Calculated properties

Within r2SCAN ΔSCF on r2SCAN+rVV10 geometries, a Cl atom (in Cl5W; bonded to W, and to Hf of the surface) of reacted WCl6 (split into Cl5W (on Hf and O) and Cl (on Hf)) on amorphous HfO₂ surface with OH at an areal density of 6.7 nm⁻² (at a coverage of 0.84/nm²) (remark: not checked against measurements; one small patch, and a learned potential made the glass; other products may be lower) is found to have a ΔBE(Cl 2p3/2) vs. Cl bonded to W in WCl₆(g) of -1.84 eV, a Cl 2p3/2 BE shift, initial-state part (reference: Cl bonded to W in gas-phase WCl₆) of -1.07 eV and a final-state relaxation contribution to the Cl 2p3/2 chemical shift from chlorine bonded to tungsten in the free WCl₆ molecule of -0.77 eV.
Within r2SCAN, an ordered alloy with O on 1 of 16 Ge sites in Ge [Fd-3m] (neutral Ge15O cell of symmetry Imm2, in tension along [111], other stresses relaxed) (remark: the cell distorts with no load, and only one orientation of that was followed) is found to have a strain energy at 15% tensile strain of 140.9 meV/atom, a strain energy at 17.5% tensile strain of 179.7 meV/atom, a strain energy at 20% tensile strain of 218.7 meV/atom and a strain energy at 22.5% tensile strain of 255.8 meV/atom.
The band of the symmetric C-H stretch of CH3 bonded to C (4 modes per cell) at the reacting site after the step Si-H* + Ir(acac)3 → Si-Ir(acac)2* + Hacac on H-passivated Si(100)-2×1 surface made up of H–Si–Si–H dimers (A_cell = 1.2 nm²) was studied in PBEsol (remark: not checked against measurements; the product may have lower forms), where its IR intensity per cell from the dynamic dipole normal to the surface equals 3.9 km/mol.
The band of the antisymmetric C-H stretch of CH3 bonded to C (2 modes per cell) at the reacting site after the step EtSH → SEt* + H* (EtSH dissociates at a bond to H) on adsorbate-free W(110) (A_cell = 1.1 nm²) was studied in rev-vdW-DF2 (remark: the product may have lower forms), where its mean internuclear distance r of the bonds taking part in the stretch equals 1.102 angstrom.
Within rev-vdW-DF2//r2SCAN+rVV10, the reaction O-H* + O-Ga(OH)2* → (O)2Ga(OH)* + H2O (condensation; following O-H* + GaMe3 → O-GaMe2* + CH4 and then O-GaMe2* + H2O → O-GaMe(OH)* + CH4 and then O-GaMe(OH)* + H2O → O-Ga(OH)2* + CH4; the grafted Ga is bonded to one O and one OH of the surface) on hydroxylated α-Al₂O₃(0001) (15.3 bridging OH nm⁻²) (lateral cell size 1.37 nm²) (remark: not checked against measurements; the path ends above the lowest product, and the step's own rise may be far lower) is found to have an effective barrier with desorption included (largest climb from any state to a later one along the reaction path) of 1.12 eV.
Within HSE06-D3(BJ)//r2SCAN+rVV10 with a ωB97M-V cluster correction, the etch step (*O)3SiF + CF4(g) → (*O)2SiF2 + *OCF3 (CF4 breaking the Si-O back bond) on amorphous SiO₂ slab terminated with OH at an areal density of 4.1 nm⁻² (Si site with initial bond lengths Si-F 1.58 Å and Si-O 1.60, 1.61, 1.63 Å, breaking the 1.63 Å bond, 1.45 nm² cell) (remark: not checked against measurements; one patch of a glass that a learned potential made; one site of one small amorphous model; the reference surface relaxed to a lower form; the surface is metastable, as it has a lower form) is found to have a pre-reaction adsorption energy (negative = favorable) of -0.27 eV and an energy of the product state with respect to the non-interacting reactants of -1.38 eV.
an unsupported 6-cation-layer (001) slab cleaved from ferroelectric o-Hf₀.₅Zr₀.₅O₂ (Pca21) (polar c axis, alternate Hf and Zr layers, 1 × 2 in-plane cell, OH⁻/H⁺ passivation (2 of each, OH⁻ on the positive face, H⁺ on the negative face), 2 Nd-for-Hf substitution and 1 O vacancy per 53 Å² cell, dopants in the middle of the film) was studied in LDA on r2SCAN+rVV10 geometries (remark: not checked against measurements; the doped film is only metastable; includes a rearrangement of a face; sensitive to the arrangement of H; its sign can depend on which middle layer the dopants took), where its E_vac offset change vs. undoped film (P+ face minus P− face) equals -1.12 eV.
the reaction CoCl* → Co* + Cl* on Co/Si-terminated CoSi2(110) was studied in rev-vdW-DF2, where its length of the breaking Co-Cl bond in the transition state equals 2.80 angstrom, its modulus of the imaginary harmonic frequency of the transition structure on a rigid slab equals 62 cm-1, its net Bader charge of the adsorbate at the transition state equals -0.77 e and its zero-point energy correction to the forward activation energy equals 0.00 eV.
the HCO* → CH* + O* step on the (101) face of Al/Cu-terminated θ-CuAl₂ was studied in rev-vdW-DF2 (remark: this method missed its lab check; the surface itself rearranges), where its energy barrier for the surface reaction from the adsorbed initial state equals 0.13 eV.
Within ωB97M-V/SMD//B3LYP-D4, Si-Ge bond oxidation in an aqueous medium with H₂O₂ as the oxidizing agent (SiGe represented by a Si(GeH₃)(SiH₃)(OH)-GeH₃ cluster) (3 more waters included explicitly, 1 mol dm⁻³ etchant, oxidation proceeds stepwise) (remark: this method missed its lab check) is found to have a reactant-complex free energy at 25 °C, referenced to the free reactants of 19.6 kJ mol⁻¹, a ΔG(INT) vs. separated reactants (adduct, 25 °C) of 77.6 kJ mol⁻¹, a G(TS2) − G(separated reactants), Ge–O forms, Si–Ge breaks, O–O breaks, 4 H transfers, 25 °C of 95.3 kJ mol⁻¹ and a ΔG(separated reactants → product complex) at 25 °C of -429.2 kJ mol⁻¹.
C substituting for Si at the coincidence interface of tetragonal WSi2(110) with Ta-terminated WC-type TaN(0001) (one solute atom per 0.71 nm², matched at 4:9 surface cells, rotated by 0.2°, TaN strained by 3.1% and 2.3%) was studied in r2SCAN (remark: not checked against measurements; an idealized interface, with no sites tried inside the TaN; the host has moments that may be an artifact; the conductor would break within itself first), where its ΔEFS of a substitutional solute, bulk WSi₂ site to WSi₂ fracture surface (negative if bound) equals -1.79 eV.
Within TASK on r2SCAN geometries, V-doped ZnO (P63mc, 2.78% of Zn sites substituted, 1.2×10²¹ cm⁻³) (periodically repeated neutral dopants, lattice constants fixed at the undoped r2SCAN values, no SOC) (remark: not checked against measurements) is found to have a ΔEV on doping (host-core aligned) of -0.031 eV, a valence-band-edge spectral weight after doping of 86 %, a fraction of the valence band edge state on vanadium of 0.2 %, a minority-spin VBM minus majority-spin VBM of 0.003 eV, a shift of the conduction band minimum on doping, referenced to the host atomic cores of -0.026 eV and an unfolded spectral weight of the conduction band minimum of 99 %.